Simulation summary

According to DFT (PBE), the (001) surface of rock-salt TiN [Fm-3m] (16.8 Å film) (remark: doubtful: it includes the strain energy of another functional's geometry) has a surface energy per unit area of 1.19 J m-2.
According to MEAM (force field), MnFe₂Ni₉ [#164] has a VRH shear modulus G of 82.38 GPa, a Young's modulus (Voigt–Reuss–Hill average) of 214.7 GPa, a C11 of 303.9 GPa, a C12 of 126.0 GPa, a C13 of 113.1 GPa and a C33 of 321.4 GPa.